formula & case & theory & remark & result \\
\hline
La$_2$Ni$_3$/AlGaAs$_2$(001) Schottky contact & - & r²SCAN with HSE06 band edges & this method failed its lab check & electron Schottky barrier 0.39 eV; hole Schottky barrier 1.35 eV \\
ZnS0.25Se0.75/In0.25Al0.5Ga0.25P on GaAs0.625P0.375(110) & - & HSE06 + SOC & this method failed a lab check: barrier for electrons & CBO (In$_{0.25}$Al$_{0.5}$Ga$_{0.25}$P relative to ZnS$_{0.25}$Se$_{0.75}$) 0.058 eV \\
ZrS$_2$/PtSe$_2$ van der Waals heterostructure & - & r²SCAN+rVV10 with HSE06 band edges & this method failed a lab check: barrier for holes & VBO (PtSe$_2$ relative to ZrS$_2$) 1.060 eV \\
Zn0.5Cd0.5S/Zn0.8125Mg0.1875Se on ZnSe(110) & - & HSE06 + SOC & - & CBO (Zn$_{0.8125}$Mg$_{0.1875}$Se relative to Zn$_{0.5}$Cd$_{0.5}$S) 0.450 eV; VBO (Zn$_{0.5}$Cd$_{0.5}$S relative to Zn$_{0.8125}$Mg$_{0.1875}$Se) -0.501 eV; calculated band gap of Zn$_{0.5}$Cd$_{0.5}$S 2.549 eV; calculated band gap of Zn$_{0.8125}$Mg$_{0.1875}$Se 2.498 eV \\
Ba$_2$BiSbO$_6$(10$\bar{1}$1) (R$\bar{3}$) with a Hf(10$\bar{1}$0) (P6$_3$/mmc) overlayer & - & r²SCAN+rVV10 & this method failed a lab check: work of separation & work of separation per unit area 3.46 J/m^2 \\
TiSi/AlN(0001) Schottky contact & - & r²SCAN & - & specific interfacial energy 2.83 J/m^2 \\
YSF(0001) (P6$_3$/mmc) with an InGaO$_3$(10$\bar{1}$0) (P6$_3$/mmc) overlayer & - & r²SCAN+rVV10 & - & work of separation per unit area 1.08 J/m^2; minimum atom–atom distance between film and substrate 1.84 angstrom; interfacial dipole shift -1.79 eV \\
crystalline Mo$_3$Rh electrode on amorphous ZrO$_2$, with 7 O/nm² at the interface & - & r²SCAN with HSE06 band edges & a learned potential made the glass; doubtful & hole Schottky barrier 3.045 eV \\
amorphous Ta$_{0.9}$Be$_{0.1}$O$_{2.01}$N$_{0.22}$/monolayer WSe$_2$ stack & - & r²SCAN & a learned potential made the glass; this method failed its lab check & density of the dielectric 7.085 g/cc; ion-clamped dielectric constant of the insulator 4.242 \\
Al$_3$Sc(111)/FeB-structured TiSi(110) & - & r²SCAN+rVV10 & - & interface separation energy 2.28 J/m^2; min(W$_{sep}$, 2γ_metal) 2.28 J/m^2; equilibrium contact angle 59 degrees; interfacial spacing d 1.89 angstrom \\
Im-3m Cr(100) on P63/mmc LiO(10-10) & - & r²SCAN+rVV10 & this method failed a lab check: work of separation & work of separation per unit area 4.21 J/m^2 \\
monolayer ZrS$_2$ contacted by TaSe$_2$ & - & r²SCAN+rVV10 & - & energy per unit area to separate the interface into unrelaxed slabs 0.258 J/m^2; height of the monolayer above the substrate surface 3.324 angstrom; WF of the contact 5.570 eV; vacuum-level shift ΔE$_{vac}$ upon sheet adsorption 0.038 eV \\
Fm-3m Rh2P(110) on P-4m2 InGaSb2(100) [zincblende (110)] & - & r²SCAN+rVV10 & - & minimum atom–atom distance between film and substrate 2.57 angstrom; interfacial dipole shift 0.52 eV \\
(110)-oriented WSi$_2$ contact on (001)-oriented silicon, with nitrogen substituted for silicon at the interface & 2D concentration of 1.12×10¹⁴ atoms per cm² & HSE & another sort of site lies lower; an idealized interface; the same calculation in r2SCAN failed its lab check & bulk-to-interface segregation energy ΔE$_{seg}$ (WSi$_2$ bulk reference) -3.43 eV \\
P63/mmc ZrNi3(10-10) on P-4m2 AlGaAs2(100) [zincblende (110)] & - & r²SCAN+rVV10 with HSE06 band edges & this method failed a lab check: a barrier's change between two metals on one substrate & electron Schottky barrier 0.86 eV; hole Schottky barrier 0.89 eV \\
ZnAl$_2$O$_4$(110) (Fd$\bar{3}$m) with a SnO$_2$(100) (P4$_2$/mnm) overlayer & - & r²SCAN+rVV10 & - & work of separation per unit area 2.15 J/m^2; minimum atom–atom distance between film and substrate 1.77 angstrom; interfacial dipole shift -0.01 eV \\
W(110)/δ-MoN-structured MoN(10$\bar{1}$1) & - & r²SCAN+rVV10 & - & interface separation energy 5.09 J/m^2; min(W$_{sep}$, 2γ_metal) 5.09 J/m^2; equilibrium contact angle 72 degrees; interfacial spacing d 1.99 angstrom \\
Fm-3m K2O(110) on P21/c LaTaO4(100) & - & r²SCAN+rVV10 & - & work of separation per unit area 1.34 J/m^2; minimum atom–atom distance between film and substrate 2.12 angstrom; interfacial dipole shift -1.27 eV \\
Co substituting for Ti at the Ti$_5$Si$_3$(0001)/Si(111) interface & 2D concentration of 1.95×10¹⁴ atoms per cm² & HSE & another sort of site lies lower; a nearly equal site gives another shift; an idealized interface; the same calculation in r2SCAN failed its lab check & change in n-type Schottky barrier height (doped − undoped) -0.10 eV \\
TiO$_2$(112) (I4$_1$/amd) with a LaN(100) (Fm$\bar{3}$m) overlayer & - & r²SCAN+rVV10 & - & work of separation per unit area 1.09 J/m^2; minimum atom–atom distance between film and substrate 2.52 angstrom; interfacial dipole shift -2.13 eV \\
I-42m Cu2WS4(001) on Cmc21 SrBi2Ta2O9(100) & - & r²SCAN+rVV10 with HSE06 band edges & - & VBO (Cu$_2$WS$_4$ relative to SrBi$_2$Ta$_2$O$_9$) 1.59 eV; CBO (Cu$_2$WS$_4$ relative to SrBi$_2$Ta$_2$O$_9$) 0.16 eV \\
Pm-3m FeNi3(110) on P21/c HfO2(10-1) & - & r²SCAN+rVV10 & this method failed a lab check: work of separation & work of separation per unit area 2.02 J/m^2 \\
LaYO$_3$(100) (Pnma) with a Ni(110) (Fm$\bar{3}$m) overlayer & - & r²SCAN+rVV10 & this method failed a lab check: work of separation & work of separation per unit area 2.16 J/m^2 \\
Bi$_2$O$_2$Se(112) (I4/mmm)/Ag$_2$MoO$_4$(111) (Fd$\bar{3}$m) heterojunction & - & r²SCAN+rVV10 with HSE06 band edges & - & VBO (Bi$_2$O$_2$Se relative to Ag$_2$MoO$_4$) 1.04 eV \\
Ag(111) (Fm$\bar{3}$m) with a Ru$_7$B$_3$(0001) (P6$_3$mc) overlayer & - & r²SCAN+rVV10 & - & work of separation per unit area 3.09 J/m^2; minimum atom–atom distance between film and substrate 2.64 angstrom; ΔΦ (Ru$_7$B$_3$ relative to Ag) 0.22 eV \\
CuAlO$_2$(01$\bar{1}$2) (R$\bar{3}$m) with an YGe(010) (Cmcm) overlayer & - & r²SCAN+rVV10 & - & minimum atom–atom distance between film and substrate 2.23 angstrom; interfacial dipole shift -0.90 eV \\
AgAlS$_2$(101) (I$\bar{4}$2d) with a Th(110) (Fm$\bar{3}$m) overlayer & - & r²SCAN+rVV10 & this method failed a lab check: work of separation & work of separation per unit area 2.11 J/m^2 \\
Pt$_3$Sn/InP(001) Schottky contact & - & r²SCAN & - & specific interfacial energy 0.10 J/m^2 \\
amorphous Hf0.6Si0.4O2 on GaN & - & dielectric-dependent PBE0 & a learned potential made the glass & calculated E$_g$ of the dielectric 7.376 eV \\
V$_8$N(100) (P4$_2$/mnm) with a TaC(100) (Fm$\bar{3}$m) overlayer & - & r²SCAN+rVV10 & - & work of separation per unit area 4.25 J/m^2; minimum atom–atom distance between film and substrate 2.05 angstrom; ΔΦ (TaC relative to V$_8$N) -1.31 eV \\
CaNb$_2$O$_4$(011) (Pbcm) with a Nb$_2$O$_5$(001) (C2/c) overlayer & - & r²SCAN+rVV10 & - & work of separation per unit area 2.44 J/m^2; minimum atom–atom distance between film and substrate 1.95 angstrom; interfacial dipole shift 2.19 eV \\
V$_3$Sb/AlGaN$_2$(10$\bar{1}$0) Schottky contact & - & r²SCAN & - & specific interfacial energy 1.61 J/m^2 \\